Computed values

formula	space group	system	theory	remark	result
a-InZnO (In:Zn = 5:1)	-	In atom (bonded to 5 O; 3.71 Å from the defect) at an O vacancy holding one H (charge +1; as H on metal; the missing O was bonded to 3 In and 1 Zn; nearest metals In at 2.1 Å, In at 2.2 Å, In at 2.6 Å, Zn at 3.3 Å and In at 3.4 Å)	DFT-r2SCAN	not checked against measurements; a learned potential made the glass; without the cell's charged background, about 0.2 eV higher per unit of positive charge; with the core hole its sign may differ	initial-state In 1s binding-energy shift (relative to its element's mean in the defect-free film) -0.18 eV; initial-state In 1s binding-energy shift (relative to the same atom without the defect) -0.14 eV
CuAl2	I4/mcm	Mn-N pair (Mn on Cu's site and interstitial N), θ phase structure, 96-site supercell, 3.87 Å apart, sharing 1 host neighbour, N beside 4 Al	DFT-r2SCAN	-	change in the relaxation volume on pairing -0.3 Å³; largest displacement of a host atom 0.17 Å; Bader charge of Mn -1.90 e; shortest Mn-Cu distance 2.41 Å; displacement of Mn off the lattice site 0.01 Å; Bader charge of N -2.41 e
NbOI2-type TiOCl2 monolayer	-	uniform polarization reversal at fixed lattice	DFT (LDA)	not checked against measurements	switching barrier 55.46 meV per 8-atom cell
Si-O scission by H3PO4(aq) in Si(OH)3-OGa(OH)2(H2O) (Ga silicate cluster)	-	3 further explicit waters, etchant at 1 mol/L, associative path	r²SCAN-D4/SMD//B3LYP-D4	this method missed its lab check; includes the metal's uptake of water; the metal may hold too few waters; forms with a further bridge, which can be much lower, were left out	Gibbs energy of the first transition state relative to the separated reactants (Si-O forms, 25 °C) 27.4 kJ/mol; Gibbs energy of the intermediate relative to the separated reactants (adduct, 25 °C) 11.5 kJ/mol